Calculated properties

## BaAuAgGe2 (I-4m2), (100) surface, 9.1 Å film
DFT-r2SCAN results
computed band gap: 0.00 eV

## (001) tetragonal Ag4BaAs2 surface (P42/mnm, #136), 10.7 Å thin film
HISS results
computed band gap: 0.00 eV

## monoclinic Mo3WTaS10 (Cm, #8)
HSE06+D3(BJ) results
computed band gap: 0.00 eV

## Al2Ti2Hf, (100) surface slab, thickness t ≈ 7 Å (ordered-cell indices), In substitution at the outermost Al sites
DFT-HSE06 results
computed band gap: 0.00 eV

## (110) chalcopyrite SnMgSb2 surface, 4.6 Å thin film
HISS results
computed band gap: 1.52 eV

## (110) orthorhombic SnGe2 surface (Imma, #74), 6.0 Å thick hydrogen-passivated film
DFT-r2SCAN results
computed band gap: 2.24 eV

## Ba3MgGe2 (Ibam), (010) surface, 7.7 Å film
DFT-HSE06 results
computed band gap: 0.24 eV

## (110) monoclinic cobalt(II) pyrovanadate surface (C2/m, #12), 9.8 Å thin film
HSEsol results
computed band gap: 3.16 eV

## (11-20) hexagonal AgAuSr surface (P-6m2, #187), 4.7 Å thin film
DFT-HSE06 results
computed band gap: 0.00 eV

## Ni2BiSbAs2 (P21)
DFT-HSE06 results
computed band gap: 0.00 eV

## (001) monoclinic GaBi3O6 surface (P21/c, #14), 8.1 Å thin film
DFT-r2SCAN results
computed band gap: 3.03 eV

## (110) monoclinic PbCO2Cl surface (C2/m, #12), 8.3 Å thin film
DFT-HSE06 results
computed band gap: 4.51 eV